Calculated properties

Calculations on SrThSc₂Si₂ in P4/nmm with r²SCAN yield an average surface energy of the equilibrium crystal shape of 0.67 J/m^2, an area fraction of the dominant facet family in the Wulff shape of 58 %, an equilibrium morphology flatness of 2.92, an elongation of the Wulff shape of 1, a sphericity of the equilibrium crystal shape of 0.76 and an E_f of a 5 nm nanoparticle of -0.416 eV/atom.